| formula | case | functional | d_min(N_molecule–Ti_surface) [Å] | maximum relative elongation of the molecule's Si–N bonds on adsorption [%] | sum of the Bader net atomic charges over the adsorbed molecule [e] |
|---|---|---|---|---|---|
| TiN (100), bare | (tert-butyl)(dimethylamino)dimethylsilane adsorbed, 1.16 nm² cell | r²SCAN+rVV10 | 2.68 | 3 | -0.07 |